Simulation summary

crystal & symmetry & system & method & remark & result \\
\hline
zinc-blende GeSi & - & Mn$_\text{Ge}$ center, ordered model, neutral, 3 unpaired electrons, 1e20 defects/cm³ & r2SCAN + T-matrix and Boltzmann transport & this method missed its lab check; leaves out scattering by the defect's spin or reorientation; rough, as its electronic state depends on the k-points; the real, disordered material conducts heat much less well & lattice thermal conductivity at 300 K (with only the defect's mass change) 117 W/(m K); lattice thermal conductivity at 300 K (with only the defect's force-constant change) 27.6 W/(m K) \\
O_i in amorphous InGaZnO$_{4}$ with a low mass density of 4.75 g/cm³ & - & at a site where it rests at charge 0 as a peroxide ion, with O bonded to Ga at 1.89 Å, In at 2.15 Å, and O bonded to Zn at 2.05 Å, In at 2.22 Å, Fermi level at the conduction band minimum, against ½O2 & DD-PBE0 & a learned potential made the glass; not checked against measurements, and a related check on crystals missed; one site in one model; includes a lasting rearrangement of the glass & formation energy (charge 0) 1.03 eV; formation energy (charge -2) -2.66 eV \\
O-site F dopant in amorphous InGaZnO (In/Ga/Zn = 5/1/6) & - & at an O site originally bonded to In at 1.99 Å, In at 2.19 Å, In at 2.20 Å, In at 2.24 Å, Fermi level at the conduction band minimum, against ½F2 and ½O2 & r²SCAN & a learned potential made the glass; not checked against measurements; one site in one model; in a larger cell the conduction band may take its electrons & formation energy (charge -1) 0.45 eV \\
180-degree domain wall lying in (100) in ferroelectric Pca21 ZrO$_{2}$ & - & with the tetragonal pattern kept and the polar layers in register, strained across the polar axis by +3% along a and 0% along b & r²SCAN & not checked against measurements & wall energy 175.4 mJ/m²; barrier for the whole wall to move one step (with oxygen staying in its cation tetrahedron) 71.7 mJ/m²; change in polarization across the wall (with oxygen staying in its cation tetrahedron) 86.1 μC/cm² \\
NH$_{2}$/NH-terminated β-Si$_{3}$N$_{4}$(0001) (6.0 NH$_{2}$ nm⁻², 6.0 NH nm⁻²) & - & band of the C-H stretch of CH3 bonded to N (the 3rd highest in wavenumber of 4 such; one mode per cell) at the reacting site after the step N-H* + Hf(NEtMe)4 → N-Hf(NEtMe)3* + HNEtMe, 1.5 nm² cell & rev-vdW-DF2 & not checked against measurements; the product may have lower forms & infrared intensity (per cell, field normal to the surface) 39 km/mol \\
Bi-doped Cu Σ5 (210)[001] symmetric tilt grain boundary (fcc) & - & one solute atom per 0.86 nm² & RPBE & the same calculation in r2SCAN missed its lab check & segregation energy from a substitutional site in bulk Cu (negative if bound) (most stable site) -1.12 eV \\
HfSiO$_{4}$ & I4$_{1}$/amd & B$_\text{i}$ center & DD-RSH-CAM & - & distance from the B atom to its nearest neighbour, O (charge +3) 1.46 Å; distance from the B atom to its nearest neighbour, O (charge +1) 1.39 Å; distance from the B atom to its nearest neighbour, O (charge -1) 1.33 Å; distance from the B atom to its nearest neighbour, O (charge -2) 1.42 Å; distance from the B atom to its nearest neighbour, O (charge -3) 1.45 Å \\
Sc adsorbed on free-standing single-layer 2H-WSe$_{2}$ & - & - & HSE & the same atoms are lower as another defect; not checked against measurements & formation energy when neutral (from hcp Sc) 2.78 eV \\
Si-terminated (021) surface of C49-TiSi$_{2}$ (indexed with a < c < b) with a layer of adsorbed N atoms & - & 1.36 nm² cell & rev-vdW-DF2 & not checked against measurements & mean formation energy per adsorbate (0.7 per nm², against N2(g)) -1.35 eV; mean formation energy per adsorbate (2.2 per nm², against N2(g)) -1.35 eV; mean formation energy per adsorbate (3.7 per nm², against N2(g)) -1.32 eV; mean formation energy per adsorbate (5.9 per nm², against N2(g)) -1.16 eV \\
a-In–Ga–Zn–O with cation ratio In:Ga:Zn = 1:3:2 & - & In atom (bonded to 5 O; 3.68 Å from the defect) at interstitial H (charge -1; as H on metal; nearest metals Ga at 1.6 Å, Ga at 2.5 Å, Zn at 2.8 Å, Zn at 2.9 Å and Zn at 3.4 Å) & r²SCAN & not checked against measurements; a learned potential made the glass; usually not the lowest form at this charge; includes a lasting rearrangement of the glass; without the cell's charged background, about 0.2 eV higher per unit of positive charge; with the core hole its sign may differ & initial-state In 1s binding-energy shift (relative to its element's mean in the defect-free film) 0.35 eV; initial-state In 1s binding-energy shift (relative to the same atom without the defect) 0.12 eV \\
4H-SiC & - & Cd$_\text{Si}$ center, on the 2b site with 4 C neighbours at a mean 1.89 Å & HSE & - & distance from the Cd atom to its nearest neighbour, C (charge -2) 2.14 Å; displacement of the Cd atom from the lattice site (charge -2) 0.01 Å \\
gaseous Mo(PMe3)2 & - & name: bis(trimethylphosphine)molybdenum & PBE0-D3(BJ)//ωB97X-D3(BJ) & not checked against measurements & vertical ionization energy 3.77 eV; adiabatic ionization energy 3.70 eV \\
aqueous [AsCl(OH)2] & - & trigonal pyramidal, singlet & B3LYP-D4/C-PCM with 12 explicit outer waters & - & mean bond length from As to Cl 2.322 Å; mean bond length from As to hydroxide 1.783 Å; number of hydrogen bonds donated to the outer waters 2; number of hydrogen bonds accepted from the outer waters 4 \\
reaction Ru(chd)(CO)3(g) + 3 O3(g) → Ru(s) + C6H6(g) + 3 CO2(g) + H2(g) + 3 O2(g) & - & chd: 1,3-cyclohexadiene & CCSD(T) with measured sublimation enthalpies & - & reaction enthalpy at 298 K -11.58 eV \\
reaction MoF* → Mo* + F* on Mo(321) precovered with 5.4 F per nm² & - & 1.11 nm² cell & harmonic transition-state theory on RPBE//rev-vdW-DF2 & the layer rearranges into a higher form than its reference, and a lower one may exist; may be too fast, as any rise to the separated fragments isn't counted & log10 of the forward rate constant in s⁻¹ (200 °C) 3.2; log10 of the forward rate constant in s⁻¹ (300 °C) 4.7; log10 of the forward rate constant in s⁻¹ (400 °C) 5.9 \\
amorphous In-Ga-Zn oxide (In:Ga:Zn = 3:1:2) & - & O atom (bonded to 1 In, 1 Ga and 1 Zn; 3.92 Å from the defect) at interstitial H (charge -1; as a hydroxyl; nearest metals In at 2.6 Å, In at 2.7 Å, In at 3.0 Å, In at 3.0 Å and In at 3.1 Å) & HSE06 on r2SCAN geometries & such values missed their lab check; a learned potential made the glass; the structure isn't a minimum in HSE06; it may ionize in a larger cell; metals trap two of the electrons, and in HSE06 such forms are almost never as stable as charge +1; includes a lasting rearrangement of the glass & quadrupole coupling C_Q of ¹⁷O 6.14 MHz \\
wz-GaN with Sc on 41.7% of all cation sites, added plane by plane to adjacent (0001) layers & - & stress-free, Ga28Sc20N48 cell & GGA-PBEsol & the same calculation in r2SCAN+rVV10 missed its lab check & optical permittivity perpendicular to c 6.43; optical permittivity along c 6.45 \\
FeB-type TiB & - & (110) top surface, current along [001], single crystal with fully diffuse surfaces & r2SCAN + a Boltzmann size-effect model & not checked against measurements; its bulk resistivity comes from a calculation that missed its lab check & thin-film resistivity at 295 K (5 nm thick) 41.6 μΩ cm; thin-film resistivity at 295 K (10 nm thick) 31.5 μΩ cm; thin-film resistivity at 295 K (20 nm thick) 26.4 μΩ cm \\
substrate-free Hf$_{0.5}$Zr$_{0.5}$O$_{2}$ film 6 cation layers thick, cut parallel to the (100) plane of the monoclinic P21/c crystal & - & Hf and Zr in alternate planes, with 3 H2O taken up on each face per 27 Å² cell & r2SCAN+rVV10 & not checked against measurements & mean bond length of O bound to 4 cations (at the surface) 2.18 Å; mean Bader charge of O bound to 4 cations (at the surface) -1.35 e; mean bond length of OH bound to 1 cation (at the surface) 2.03 Å; mean Bader charge of OH bound to 1 cation (at the surface) -0.66 e; mean bond length of OH bound to 2 cations (at the surface) 2.14 Å; mean Bader charge of OH bound to 2 cations (at the surface) -0.68 e \\
gas-phase dissociation SiMeI2 → SiMeI + I & - & - & ωB97M-V//ωB97X-D3(BJ) & not checked against measurements & bond dissociation energy at 0 K 1.75 eV \\
reaction Mo(C$_{6}$H$_{6}$)(CO)$_{3}$(g) → Mo(C$_{6}$H$_{6}$)(CO)$_{2}$(g) + CO(g) & - & - & ωB97M-V//ωB97X-D3(BJ) & not checked against measurements & bond dissociation energy at 0 K 2.05 eV \\
substitutional Mo on the Al site at the Σ3 (111)[1$\bar{1}$0] symmetric tilt grain boundary of CsCl-type NiAl & - & one solute atom per 0.57 nm² & r²SCAN & not checked against measurements & Rice-Wang change in the work of separation per solute atom (negative if embrittling) (solute left where the cleavage finds it) 1.01 eV; change in the work of separation per area (solute left where the cleavage finds it) 0.28 J/m²; free-surface segregation energy from a substitutional site in bulk NiAl (negative if bound) (solute left where the cleavage finds it) 0.21 eV \\
unsupported r-HfO$_{2}$(111) film (R3, 8 cation layers) & - & indexed on a 5.1 × 5.1 × 5.1 Å cell, bare, faces named by its polarization as cut & r2SCAN+rVV10 & not checked against measurements; the film left that phase as it relaxed, and what it became depends on the search & excess energy per surface area (mean of both faces, relative to the crystal) 1.102 J/m²; energy relative to the bulk monoclinic (P21/c) phase 378.6 meV per cation; vacuum level at the polarization's positive face minus that at its negative face -3.69 eV \\
isolated slab of 4 cation layers cleaved from bulk rutile SnO$_{2}$ (P42/mnm) along the (101) plane & - & bare & r2SCAN+rVV10 & not checked against measurements & mean bond length of O bound to 2 cations (at the surface) 1.99 Å; mean Bader charge of O bound to 2 cations (at the surface) -1.20 e; mean bond length of O bound to 3 cations (at the surface) 2.12 Å; mean Bader charge of O bound to 3 cations (at the surface) -1.26 e \\
aqueous [In(CN)(H2O)6]²⁺ & - & pentagonal bipyramidal, singlet, ligand bound by 1 C; ligand, in any protonation state: cyanide & B3LYP-D4/C-PCM with no outer waters & - & O-H bond length of the most positive H 0.974 Å; zero-point energy 409.6 kJ/mol; coordination number of In 7 \\
the gas-phase dissociative ionization e⁻ + ZrCp → Zr + Cp⁺ + 2 e⁻ & - & - & PBE0-D3(BJ)//ωB97X-D3(BJ) & not checked against measurements; a ground state's spin is unsure; an atom's spin-orbit lowering may be too small & thermochemical threshold energy at 0 K 12.69 eV \\
Si–O scission by 2 HF(aq) in the SiF$_{3}$-OSi(OH)$_{3}$ cluster representing SiO$_{2}$ & - & 3 further explicit waters, etchant at 1 mol/L, its parts already together, associative path & ωB97M-V/SMD//B3LYP-D4 & this method missed its lab check & electronic energy of the third intermediate relative to the separated reactants (adduct) -100.1 kJ/mol; electronic energy of the fourth transition state relative to the separated reactants (Si-O breaks) -81.7 kJ/mol; electronic energy of the product complex relative to the separated reactants -91.1 kJ/mol \\
O at the coincidence interface of Cu(111) with C-terminated 3C-SiC(-1-1-1) & - & one solute atom per 0.72 nm², matched at 13:9 surface cells, rotated by 13.9°, SiC strained by -1.4% and -1.4% & r²SCAN & this method missed its lab check; an idealized interface, with no sites tried inside the SiC & Rice-Wang change in the work of separation per solute atom (negative if embrittling) (solute on the Cu fracture surface) -0.84 eV; change in the work of separation per area (solute on the Cu fracture surface) -0.19 J/m² \\
near-interface O vacancy in Al$_{2}$O$_{3}$/Si(001) & - & 3.8 Å into the amorphous Al2O3 from interface 2, the lower (001) face of Si against Al2O3, at a site bonded to 3 Al & HISS & one site in one model; a metastable level in HSE06; includes a wider rearrangement of the stack; not converged with the cell's size; the same calculation in HSE06 missed its lab check & transition level above valence band of Si (+1/0) 0.19 eV \\
otherwise Cl-terminated Si(001)-(2×1) & - & reaction H2S(g) → SH* + H* (dissociative adsorption) at the two atoms of one dimer (bare Si and bare Si), 2.36 nm² cell & r2SCAN+rVV10 & - & zero-point correction to the activation barrier (from the adsorbed state) -0.09 eV; zero-point correction to the transition-state energy (relative to the separated reactants) 0.00 eV; zero-point correction to the adsorption energy before reaction 0.10 eV; zero-point correction to the reaction energy (from the separated reactants to the product) 0.08 eV \\
Si$_{3}$Ge in the P-4m2 structure with 6.25% substitution of Ge by Te (7.5×10²⁰ cm⁻³) & - & ordered alloy, periodic array of neutral dopants, at the undoped r2SCAN lattice, no spin-orbit coupling & TASK on r2SCAN geometries & not checked against measurements & shift of the valence band edge on doping (aligned at the host's cores) -0.094 eV; spectral weight kept by the valence band edge 98 %; share of the valence band edge on Te 2.6 %; shift of the conduction band edge on doping (aligned at the host's cores) -0.389 eV; spectral weight kept by the conduction band edge 82 %; share of the conduction band edge on Te 8.0 % \\
Al-for-Hf substitution in a monoclinic HfO$_{2}$(001) stack with TaN(001) electrodes on both sides & - & 3.2 Å from the electrode's outer plane at interface 1, in the monoclinic HfO2, at a site bonded to 1 N + 6 O, 7.5×10¹³ per cm² & GGA-PBEsol & one site in one model; the defect moves or rebonds away from this site; includes another atom's leaving its site & number of Bader electrons that the electrode gains from the defect -0.51; Bader charge of the Al atom 1.75 e \\